Simulation summary

- transition state for gas-phase abstraction from MoO2F2 by atomic hydrogen to give MoO2F and HF, on the doublet potential energy surface: ωB97X-D3(BJ) Mo···F separation in the bond undergoing cleavage 2.04 angstrom, Mayer bond order of the breaking Mo–F bond 0.47, r(H–F) for the bond being formed 1.38 angstrom, Mayer bond order of the forming H-F bond 0.30
- β-Si3N4(0001) surface with 6.0 NH2 groups and 6.0 NH groups per nm², etch step (*N)2(*NH)SiF + NH3(g) → (*N)2SiF(NH2)···*NH2 (NH3 adding across the Si-N back bond (to *NH)), 1.50 nm² supercell: transition-state theory on HSE06-D3(BJ)//r2SCAN+rVV10 with a ωB97M-V cluster correction (remark: r2SCAN+rVV10 missed its lab check on barriers; a higher saddle may lie on the way) log10 of the rate of passage through the TS in s⁻¹ per free site from the gas-phase reactant at 1 Torr and 25 °C -32.8, log10 of the rate of passage through the TS in s⁻¹ per free site from the gas-phase reactant at 1 Torr and 250 °C -17.9, log10 of the rate of passage through the TS in s⁻¹ per free site from the gas-phase reactant at 1 Torr and 600 °C -9.8, log10(k/s⁻¹) for barrier crossing from the adsorbed state at 25 °C -28.5, log10(k/s⁻¹) for barrier crossing from the adsorbed state at 250 °C -11.7, log10(k/s⁻¹) for barrier crossing from the adsorbed state at 600 °C -2.8
- gas-phase reaction SiMe3(vinyl) → SiHMe3 + C2H2: r2SCAN-D4//PBE0-D3(BJ) (remark: not checked against measurements) enthalpy of activation, ΔH‡, at T = 298 K for one step 347.0 kJ/mol
- O-site vacancy in 2:1 In:Ga amorphous oxide (cation atomic ratio), number of atoms: 180, sample index: 8: HISS (remark: a learned potential made the glass; not checked against measurements; the highest saddle's energy is only estimated) long-range migration barrier from the lowest-energy site, charge state +2 1.56 eV
- amorphous InGaZnO4 (cooled at 270 K/ps), In atom (with a share of the trapped electrons; neighbours O at 2.11, 2.14 and 2.37 Å; nearest metal In at 3.08 Å; 1.81 Å from the defect) at an O vacancy (charge 0; the missing O was bonded to 2 In and 1 Ga; nearest metals In at 1.7 Å, In at 1.8 Å, Ga at 2.4 Å, Ga at 3.5 Å and In at 3.7 Å): HSE06 on r2SCAN geometries (remark: such values missed their lab check, which had only other elements; a learned potential made the glass; includes a lasting rearrangement of the glass) ¹¹⁵In quadrupolar coupling constant C_Q 401 MHz, EFG tensor asymmetry 0.57
- OH-terminated amorphous Al2O3 (7.2 OH nm⁻²), reaction O-H* + Ru(EtCp)(dmpd) → O-Ru(EtCp)* + Hdmpd (Ru(EtCp)(dmpd) = (2,4-dimethylpentadienyl)(ethylcyclopentadienyl)ruthenium), 10 Pa gas pressure, 1.11 nm² cell: transition-state theory on optB88-vdW//r2SCAN+rVV10 (remark: not checked against measurements; one patch of a glass that a learned potential made; the slab has a lower form) Arrhenius activation energy for product desorption into the gas phase at 250 °C 1.03 eV, log10 of the desorption rate constant of the gaseous product in s⁻¹ at 250 °C 10.4
- bromine incorporated substitutionally at one site in the highest atomic plane of the stepped rhodium (211) surface, off-site relaxation of Br: BEEF-vdW on rescaled rev-vdW-DF2 geometries (remark: the same calculation in rev-vdW-DF2 missed its lab check on pure metals) energy to replace one rhodium atom with bromine, referred to gaseous HBr less half a molecule of H2 and to solid rhodium -1.38 eV, energy of segregation from the corresponding site 4.5 Å deep to this site (negative if favorable) -4.67 eV
- the gas-phase dissociation IrO2Br2 → IrO2Br + Br: r2SCAN-D4//ωB97X-D3(BJ) (remark: not checked against measurements) bond dissociation energy (BDE) at 0 K 1.29 eV
- monolayer MoS2 on a polar monolayer of α-In2Se3, √7×√7 on 2×2 cells, rotated by 19°, the polar layer strained to fit, the polar layer's dipole away from MoS2, which lies on its sixfold side: rev-vdW-DF2 (remark: not checked against measurements) vacuum-aligned VBM (upper-side vacuum) -6.161 eV, vacuum-aligned CBM (top-side vacuum reference) -5.759 eV
- NiSi2 [Fm-3m], Ni vacancy: DFT (r2SCAN) (remark: this method missed its lab check on diffusion in compounds) migration barrier E_m 2.25 eV
- amorphous mixed oxide of indium, gallium and zinc in the atomic proportions 2:1:3, O atom (bonded to 1 In, 1 Ga and 2 Zn at 1.86 to 2.24 Å), quenched sample no. 2, free of defects: DFT (r2SCAN) (remark: such values missed their lab check; a learned potential made the glass) ¹⁷O quadrupolar coupling constant C_Q -2.44 MHz, EFG tensor asymmetry 0.41
- Cl⁻ production by DEA to gas-phase AlHFCl with AlHF as the neutral fragment: B2GP-PLYP-D3(BJ)//ωB97X-D3(BJ) (remark: not checked against measurements) thermodynamic threshold (T = 0 K) 1.53 eV
- OH-terminated amorphous TiO2 (4.1 OH nm⁻²), reaction O-H* + Hf(OtBu)4 → O-Hf(OtBu)3* + tBuOH (Hf(OtBu)4 = tetrakis(tert-butoxo)hafnium), 10 Pa gas pressure, 1.46 nm² cell: transition-state theory on optB88-vdW//r2SCAN+rVV10 (remark: not checked against measurements; an upper limit; one patch of a glass that a learned potential made; the path is probably at a poor site) Arrhenius activation energy for product desorption into the gas phase at 250 °C 0.82 eV, log10 of the desorption rate constant of the gaseous product in s⁻¹ at 250 °C 10.7
- aqueous Si(OH)F2-OSiH3, before any attack on the bond shown by the dash: B3LYP-D4/C-PCM interatomic distance r(Si-O) for the bond to the departing group 1.585 angstrom
- (2×2) phase of fcc-site O on Ir(111) at 1/4 ML coverage, surface Ir atom (bonded to O and 9 Ir, and to W of the adsorbate; 1.1 Å below the adsorbate-free surface's top heavy atom; one of 2 alike) beside reacted W(CO)6 (split into C4O4W (on Ir and O) and 2 × CO (on Ir)), areal coverage of 0.98 per square nanometer: r2SCAN on r2SCAN+rVV10 geometries (remark: other products may be lower) atoms-in-molecules (AIM) charge on Ir in the ground state 0.13 e, final-state partial charge on Ir from Bader analysis, including the charge of the core hole -0.02 e, spread of initial-state Ir 4f7/2 binding-energy shifts over like sites (maximum minus minimum) 0.20 eV
- wurtzite Al0.75Sc0.25N with 2.08% Mg on the cation sublattice and 2.08% O on the anion sublattice, no applied stress, one SQS realization with cell contents Al35Sc12MgN47O: HSE06 on r2SCAN+rVV10 geometries (remark: this method missed its lab check) calculated E_gap (counting any defect levels) 4.68 eV
- gaseous Al(O2CH)3⁺, doublet, rearranged, cation of: tris(formato)aluminium: ωB97X-D3(BJ) shortest Al–O interatomic distance 1.845 angstrom
- polar orthorhombic (Pca21) Hf0.5Zr0.5O2 with Al on 12.5% of the cation sites, Ge on 6.25% of the cation sites and compensating vacancies on 3.12% of the O sites, stress-free, one quasi-random Hf13Zr13Al4Ge2O62 cell: r2SCAN+rVV10 (remark: the polar phase is strongly distorted) average QTAIM atomic charge of Al 2.59 e, average QTAIM atomic charge of Hf 2.71 e, average QTAIM atomic charge of Zr 2.69 e, average QTAIM atomic charge of Ge 2.52 e, average QTAIM atomic charge of O -1.38 e
- charge-compensated Ba-doped tetragonal ZrO2 (P42/nmc) with Ba on 6.25% of cation sites and vacancies on 3.12% of O sites, polar-phase (111) in-plane lattice, ε_∥ = 0%, this phase in its lowest-energy epitaxial orientation, single quasirandom Zr30Ba2O62 supercell: DFT (r2SCAN) (remark: not checked against measurements; the tetragonal cell is distorted, and is tetragonal only on average) shortest lattice parameter of the pseudocubic cell 5.135 angstrom, middle pseudocubic lattice parameter 5.160 angstrom, largest of the three pseudocubic cell lengths 5.221 angstrom
- cubic Y2O3 [Ia-3], F on O's site next to F on O's site, in its lowest form at each charge: hybrid DFT (HSE06) (remark: the pair may not be bound; not checked against measurements) relaxation volume ΔV_rel of the +2 charge state, Fermi energy at the valence band edge 3.1 Å³, relaxation volume for q = +2, E_F at the CBM 12.3 Å³, lower bound over defect orientations of the formation energy change per unit tensile biaxial strain in the (001) plane, charge +2, Fermi level at VBM -39 meV/%, max. slope of formation energy vs. (001) biaxial tensile strain across orientational variants of the defect, q = +2, E_F = VBM -21 meV/%, strain derivative of the defect formation energy for uniaxial stress along [110] (tensile strain positive), charge state +2, E_F at the VBM, minimum over defect orientations -21 meV/%, formation energy change per unit tensile strain under [110] uniaxial stress, highest value over orientations, q = +2, E_F at the valence band maximum -2 meV/%
- Ti(CH3)2Cp2 adsorbed on Al-terminated Al3Ti(110): rev-vdW-DF2 (remark: this method missed its lab check on binding energies; some starts fell apart, so it may be short-lived) harmonic Gibbs free energy of adsorption at 10 Pa and 200 °C 0.69 eV, harmonic Gibbs free energy of adsorption at 10 Pa and 300 °C 0.96 eV, harmonic Gibbs free energy of adsorption at 10 Pa and 400 °C 1.22 eV
- TiN(100) (clean surface), reaction RuO4 → RuO3* + O* at a full inhibitor layer of thiophene (bound by thiophene → C4H3S* + ½ H2; 3.9 per nm²), less one molecule per cell,, 10 Pa gas pressure, 1.78 nm² cell: transition-state theory on optB88-vdW//r2SCAN+rVV10 (remark: not checked against measurements; an unconfirmed saddle; its electronic state is in doubt; other bonds change too; with estimated vibrations) log10 of the net rate per site in s⁻¹ at 150 °C, ignoring competing reactions 4.3, log10 of the net rate per site in s⁻¹ at 250 °C, ignoring competing reactions 4.3, log10 of the net rate per site in s⁻¹ at 350 °C, ignoring competing reactions 4.2
- clean Mo(110), surface Mo atom (bonded to H and 10 Mo; level with the adsorbate-free surface's top heavy atom; one of 3 alike) beside reacted SiH4 (split into SiH (on Mo) and 3 × H (on Mo)), areal coverage of 0.89 per square nanometer: r2SCAN on r2SCAN+rVV10 geometries (remark: other products may be lower) atoms-in-molecules (AIM) charge on Mo in the ground state 0.08 e, final-state partial charge on Mo from Bader analysis, including the charge of the core hole -0.36 e
- Ni3Si [Pm-3m, cubic], Si self-interstitial: RPBE + transition-state theory with r2SCAN vibrations (remark: the same calculation in r2SCAN missed its lab check on diffusion in compounds; its lowest form is Si on Ni's site plus Ni interstitial; uses lower magnetic states in which it wasn't relaxed) lg D of the migrating defect, D in cm² s⁻¹, 300 °C -6.0
- MoS2 (2H, freestanding monolayer, 4% biaxial tension) with Re in place of one Mo atom: r2SCAN+rVV10 (remark: depends on the cell's size; such values missed their lab check) donor level (0/1+) above E_v 0.40 eV, donor ionization energy (0/1+) 0.48 eV, charge-state transition energy E(+1/0) on the absolute vacuum scale -5.50 eV
- low-density a-SiO2, reaction Si-O + HF → Si-F + H-O of one molecule with one Si-O bond, single reaction site picked for a low TS: breaking bond 1.62 Å, first shell of attacked Si 4 O, first shell of leaving O 2 Si, angle at leaving atom 129°: rev-vdW-DF2 on r2SCAN+rVV10 geometries (remark: the same calculation in r2SCAN+rVV10 missed its lab check on reaction energies; the glass is a bond-switching model; the attacked bond doesn't fully break) overall reaction energy from the free gas molecule and guest-free glass to the product (negative if downhill) -0.04 eV
- gas-phase reaction TaF4(OEt) → TaF4(OH) + C2H4: CCSD(T)//PBE0-D3(BJ) (remark: not checked against measurements) enthalpy of activation, ΔH‡, at T = 298 K for one step 218.2 kJ/mol
- baddeleyite-type HfO2, pair made of interstitial H and a F substitutional on O, charge -1, spin 1/2, on the O site with 3 Hf at a mean 2.08 Å, about C1 symmetry, nucleus: Hf with 7 O at 2.05 to 2.22 Å, 4.08 Å from the atom with the most spin: DD-PBE0 on HSE06 geometries (remark: this charge is never the stable one) spin density integrated over the atom's Voronoi cell 0.022 electrons
- p(2×2) asymmetric-dimer reconstruction of clean Si(100), C atom (bonded to 3 H and C) of intact adsorbed BuSH, areal coverage of 0.85 per square nanometer: HSE06 ΔSCF on r2SCAN+rVV10 geometries (remark: its lab check passed, but had no case like this) C 1s BE (vs. E_vac of the adsorbate-free surface, one-point calibration to experiment) 289.78 eV
- BP [F-43m, cubic], 90-degree Shockley partial, Burgers vector 1/6⟨112⟩, line along ⟨110⟩, glide plane (111), core structure: glide set, with the double-period reconstruction, dipole array with cores 16 Å apart: dielectric-dependent r2SCAN hybrid on r2SCAN geometries (remark: not checked against measurements) total energy per unit length of dislocation line, E_core + E_el + E_SF, B/P core average 1.102 eV/Å
- Cl⁻ formation from gaseous SnHCl3 by electron-induced ion-pair dissociation, leaving SnHCl2⁺: PBE0-D3(BJ)//ωB97X-D3(BJ) (remark: not checked against measurements) thermodynamic threshold (T = 0 K) 8.40 eV
- H⁺ release from aqueous [P(OH)4]⁺ to form dissolved [PO(OH)3]: ωB97M-V/SMD//B3LYP-D4 with no outer waters and a literature proton hydration energy (remark: this method missed its lab check; the method's mean absolute error on like measurements is 4.1 log units) pKa value at 25 °C -12.1, ΔG°_rxn(25 °C) -68.9 kJ/mol